First-principles data

## Cu₂CaSr₂ in P4/mbm, #127, neutral B at an interstitial site, 30-atom cell
r²SCAN+D3(BJ)-ATM results
density of states within about 0.4 eV of the Fermi level: 0.643 states/eV per atom

## MnBa₂S₃ in Pnma, #62, Al substitutional on Mn, 25% Al
WC results
remark: not the ground state; doubtful: the moment doesn't fit the electron count, so bands are partly filled on this k-mesh
net spin moment of the cell: 14.4 μB
largest spin moment on one atom: 4.381 μB

## In₇P₂As₄Sb in R3m, #160, neutral missing In atom (site 1 of 7), 42-atom cell, from the pure elements
DFT-LDA results
remark: doubtful: it includes the strain energy of another functional's geometry
defect formation energy: 4.10 eV

## niobium(II) oxide in Pm-3m, #221, Zn substitutional on Nb, 1 in 12
GGA-PBEsol results
density of states within about 0.4 eV of the Fermi level: 0.378 states/eV per atom

## GaCr₄ in I4/m, #87, (110)-oriented surface, 9.0 Å film
DFT-LDA results
density of states within about 0.2 eV of the Fermi level: 0.729 states/eV per atom

## AlZnAu₂Mg in P3m1, #156, (11-20)-oriented surface, 4.4 Å film
DFT-LDA results
density of states within about 0.2 eV of the Fermi level: 0.406 states/eV per atom

## PtFeSc₂, (110)-oriented film, about 11 Å thick, with Ru for the outermost Fe
GGA-PBEsol results
mean distance to the nearest neighbour: 2.682 Å
height between the outermost atoms: 9.101 Å
distance from a replaced site to the nearest atom of the rest of the film: 2.595 Å

## calcium squarate in I4₁/amd, #141, neutral missing C atom (2-fold site), 36-atom cell
vdW-DF results
net spin moment of the cell: 2 μB
largest spin moment on one atom: 1.184 μB